DFT results

According to r2SCAN+rVV10, a free-standing (11-20) film of 6 cation layers cut from α (corundum, R-3c) Al2O3 (indexed on a 4.8 × 4.8 × 13.0 Å cell, at +2% biaxial strain, bare) (remark: not checked against measurements) has an in-plane σ_bulk parallel to the 5.22 Å cell edge at the same strain (σ > 0 in tension) of 11.04 GPa, a bulk stress σyy at the same strain (y in-plane and perpendicular to the 5.22 Å cell edge, tension positive) of 9.28 GPa, a bulk shear stress magnitude τ at the same strain (in-plane, along the 5.22 Å cell edge) of 0.08 GPa, a diagonal component of the surface stress tensor along the 5.22 Å cell edge (tension positive) of -0.25 N/m, a surface stress τ transverse to the 5.22 Å unit-cell edge (τ > 0 tensile) of 3.27 N/m and a shear surface stress along the 5.22 Å cell edge (absolute value) of 1.88 N/m. At the r2SCAN+rVV10 level, a free-standing brookite TiO2(100) slab with 6 cation layers (Miller indices referred to a 9.2 × 5.4 × 5.1 Å cell, under +2% biaxial strain, clean surfaces) (remark: not checked against measurements) shows an in-plane σ_bulk parallel to the 5.22 Å cell edge at the same strain (σ > 0 in tension) of 5.46 GPa, a bulk stress σyy at the same strain (y in-plane and perpendicular to the 5.22 Å cell edge, tension positive) of 5.81 GPa, a bulk shear stress magnitude τ at the same strain (in-plane, along the 5.22 Å cell edge) of 0.00 GPa, a diagonal component of the surface stress tensor along the 5.22 Å cell edge (tension positive) of -4.52 N/m, a surface stress τ transverse to the 5.22 Å unit-cell edge (τ > 0 tensile) of -2.07 N/m and a shear surface stress along the 5.22 Å cell edge (absolute value) of 0.00 N/m.